Computed values

compound, symmetry, method, a-axis length [Å], unit cell dimension c [Å]
HfTi3O8, P-4m2, DFT-PBE, 3.859, 9.926